Computed values

Zn₃Mg₃Hg₄S₄Te₆ in Pm, monoclinic was studied in WC (remark: doubtful: it includes the strain energy of another functional's geometry), where its ΔE_mix vs. Cm Hg₂Zn₃S₂Te₃ and Cm Hg₂Mg₃S₂Te₃ equals 9.143 meV per atom.